Simulation summary

DFT (PBEsol) predicts that TaTe4 [P4/mcc] has a modulus of rigidity (Hill average) of 19.88 GPa, a polycrystalline Young's modulus (Hill) of 51.21 GPa, an elastic stiffness coefficient c11 of 76.27 GPa, an elastic stiffness coefficient c12 of 31.53 GPa, an elastic stiffness coefficient c13 of 12.32 GPa and an elastic stiffness coefficient c33 of 97.24 GPa.

MACE-MPA-0 (machine-learned potential) predicts that TlCaCl3 [Pm-3m] (in the unit cell of CsCaCl3) has a modulus of rigidity (Hill average) of 10.07 GPa, a polycrystalline Young's modulus (Hill) of 25.92 GPa, an elastic stiffness coefficient c11 of 44.68 GPa, an elastic stiffness coefficient c12 of 8.09 GPa, an elastic stiffness coefficient c44 of 6.59 GPa and a Poisson's ratio (Voigt–Reuss–Hill average) of 0.287.

PET-OMAD-S (machine-learned potential) gives Mg2Cd2ZnHgTe6 [P1] a modulus of rigidity (Hill average) of 13.11 GPa, a polycrystalline Young's modulus (Hill) of 35.38 GPa, a highest Γ-point phonon frequency of the simulation cell of 261.4 1/cm, a total energy minus that of the C2 configuration in which 50% of pairs are unlike of 0.177 meV/atom, a Poisson's ratio (Voigt–Reuss–Hill average) of 0.350 and a polycrystalline longitudinal sound velocity of 3.214 km s⁻¹.

PET-OMAD-S (machine-learned potential) predicts that PtAs2 [Pa-3] has a modulus of rigidity (Hill average) of 76.95 GPa, a polycrystalline Young's modulus (Hill) of 195.7 GPa, an elastic stiffness coefficient c11 of 274.5 GPa, an elastic stiffness coefficient c12 of 76.67 GPa, an elastic stiffness coefficient c44 of 65.00 GPa and a Poisson's ratio (Voigt–Reuss–Hill average) of 0.271.

PET-OMat-S+D3(BJ) (machine-learned potential) gives TiSiC2 [P6_3mc] a modulus of rigidity (Hill average) of 73.99 GPa, a polycrystalline Young's modulus (Hill) of 195.5 GPa, an elastic stiffness coefficient c11 of 328.8 GPa, an elastic stiffness coefficient c12 of 117.6 GPa, an elastic stiffness coefficient c13 of 95.59 GPa and an elastic stiffness coefficient c33 of 363.1 GPa.

PET-OMAD-S+D3(BJ) (machine-learned potential) predicts that MgSnN2 [R3m] has a modulus of rigidity (Hill average) of 56.27 GPa, a polycrystalline Young's modulus (Hill) of 147.0 GPa, an elastic stiffness coefficient c11 of 229.2 GPa, an elastic stiffness coefficient c12 of 92.89 GPa, an elastic stiffness coefficient c13 of 66.24 GPa and an elastic stiffness coefficient c33 of 232.4 GPa.

rVV10 predicts that MgI2 [P4_2/nmc] has a modulus of rigidity (Hill average) of 6.32 GPa, a polycrystalline Young's modulus (Hill) of 16.67 GPa, an elastic stiffness coefficient c11 of 33.31 GPa, an elastic stiffness coefficient c12 of 4.59 GPa and an elastic stiffness coefficient c13 of 11.55 GPa.

PET-OMat-S (machine-learned potential) predicts that CrCoAs [P4/nmm] has a modulus of rigidity (Hill average) of 63.25 GPa, a polycrystalline Young's modulus (Hill) of 144.2 GPa, an elastic stiffness coefficient c11 of 120.4 GPa, an elastic stiffness coefficient c12 of 10.41 GPa, an elastic stiffness coefficient c13 of 32.80 GPa and an elastic stiffness coefficient c33 of 256.8 GPa.

PET-MAD-S 1.6 (machine-learned potential) gives Hf3Mo3C2N4 [P3m1] a modulus of rigidity (Hill average) of 160.9 GPa, a polycrystalline Young's modulus (Hill) of 401.1 GPa, an elastic stiffness coefficient c11 of 421.6 GPa, an elastic stiffness coefficient c12 of 122.7 GPa, an elastic stiffness coefficient c13 of 193.1 GPa and an elastic stiffness coefficient c33 of 561.3 GPa.

Stillinger-Weber (force field) gives ordered Cd0.75Zn0.25Se [Pc] a modulus of rigidity (Hill average) of 31.33 GPa, a polycrystalline Young's modulus (Hill) of 79.47 GPa, a highest Γ-point phonon frequency of the simulation cell of 308.0 1/cm, an E − E(P21 ordering) of 0.927 meV/atom, a Poisson's ratio (Voigt–Reuss–Hill average) of 0.268 and a polycrystalline longitudinal sound velocity of 4.183 km s⁻¹.

SevenNet-l3i5 (machine-learned potential) predicts that LuAl3O6 [R3] has a modulus of rigidity (Hill average) of 101.2 GPa, a polycrystalline Young's modulus (Hill) of 258.1 GPa, an elastic stiffness coefficient c11 of 362.2 GPa, an elastic stiffness coefficient c12 of 157.6 GPa, an elastic stiffness coefficient c13 of 98.98 GPa and an elastic stiffness coefficient c33 of 303.7 GPa.

PET-OMAD-S+D3(BJ) (machine-learned potential) gives SbI3 [P-31m] a modulus of rigidity (Hill average) of 8.66 GPa, a polycrystalline Young's modulus (Hill) of 22.41 GPa, an elastic stiffness coefficient c11 of 32.85 GPa, an elastic stiffness coefficient c12 of 11.20 GPa, an elastic stiffness coefficient c13 of 11.84 GPa and an elastic stiffness coefficient c33 of 27.71 GPa.